Computed values

Q: What does r²SCAN+rVV10 give for Fr2KLuI6 (space group Fm-3m)?
A: The nearest neighbours (Lu–I) is 2.94 Å, the nearest neighbours (K–I) is 3.27 Å and the nearest neighbours (Fr–I) is 4.40 Å.

Task: estimate the r²SCAN+rVV10 result for Cs3Ag2BiBr8 (space group P-3m1).
Answer: nearest neighbours (Ag–Br) 2.49 Å, nearest neighbours (Bi–Br) 2.84 Å and nearest neighbours (Cs–Br) 3.36 Å

Task: estimate the r²SCAN result for AlSbO4 (space group Pnc2).
Answer: nearest neighbours (Al–O) 1.88 Å and nearest neighbours (Sb–O) 1.95 Å

Q: What does r²SCAN give for Nb4Mo2Sn3C3 (space group C2/c)?
A: The nearest neighbours (Mo–C) is 2.15 Å, the nearest neighbours (Nb–C) is 2.19 Å and the nearest neighbours (Mo–Sn) is 2.94 Å.

Task: estimate the r²SCAN result for La6CoAu2N (space group P21/c).
Answer: nearest neighbours (La–N) 2.62 Å, nearest neighbours (La–Co) 2.74 Å and nearest neighbours (La–Au) 3.11 Å

Task: estimate the r²SCAN result for Ca3Au8Al3 (space group C2/m).
Answer: nearest neighbours (Au–Al) 2.48 Å and nearest neighbours (Ca–Au) 3.03 Å

Task: estimate the r²SCAN result for Li2Ba2PtO6 (space group R-3m).
Answer: nearest neighbours (Li–O) 1.78 Å, nearest neighbours (Pt–O) 1.95 Å and nearest neighbours (Ba–O) 2.85 Å

Task: estimate the r²SCAN+rVV10 result for C6H4Cl3NO2S (space group P21/c).
Answer: nearest neighbours (C–H) 1.08 Å, nearest neighbours (C–C) 1.38 Å, nearest neighbours (O–S) 1.43 Å, nearest neighbours (C–Cl) 1.72 Å and nearest neighbours (N–Cl) 1.75 Å

Task: estimate the r²SCAN+rVV10 result for Ca8As5P (space group I-4).
Answer: nearest neighbours (Ca–P) 2.90 Å and nearest neighbours (Ca–As) 2.94 Å

Q: What does r²SCAN give for Au2InGa3 (space group P-1)?
A: The nearest neighbours (Ga–Ga) is 2.44 Å, the nearest neighbours (Au–Ga) is 2.57 Å and the nearest neighbours (Au–In) is 2.83 Å.

Q: What does r²SCAN give for PbCmV2O8 (space group I-4m2)?
A: The nearest neighbours (V–O) is 1.71 Å, the nearest neighbours (Cm–O) is 2.36 Å and the nearest neighbours (Pb–O) is 2.39 Å.

Q: What does r²SCAN give for Ca2Pd4InGe3 (space group P-4m2)?
A: The nearest neighbours (Pd–Ge) is 2.44 Å, the nearest neighbours (Pd–In) is 2.66 Å and the nearest neighbours (Ca–Pd) is 3.24 Å.

Q: What does r²SCAN+U give for KNa4FeO4 (space group Pbca)?
A: The nearest neighbours (Fe–O) is 1.89 Å, the nearest neighbours (Na–O) is 2.27 Å and the nearest neighbours (K–O) is 2.62 Å.

Task: estimate the r²SCAN result for CaAl2Ge2 (space group P63/mmc).
Answer: nearest neighbours (Al–Ge) 2.53 Å and nearest neighbours (Ca–Ge) 3.07 Å

Q: What does r²SCAN give for Cs3Ba(PO4)2 (space group C2/m)?
A: The nearest neighbours (P–O) is 1.54 Å, the nearest neighbours (Ba–O) is 2.63 Å and the nearest neighbours (Cs–O) is 2.94 Å.

Task: estimate the r²SCAN result for Ba2CuIn7 (space group P-4m2).
Answer: nearest neighbours (Cu–In) 2.83 Å, nearest neighbours (In–In) 2.83 Å and nearest neighbours (Ba–In) 3.73 Å